{"formula": "DyFe₂B₆", "sg": "Immm, #71", "xc": "r2SCAN", "formation energy [eV/atom]": -0.46}